Calculated properties

We ran AM05 on Ca2ZnO3 in P-3m1 (remark: doubtful: it includes the strain energy of another functional's geometry) and found that its formation energy per atom is -2.33 eV atom⁻¹.

We ran HSE06 on Pt2Cu3 in I4/mmm and found that its formation energy per atom is -0.18 eV atom⁻¹.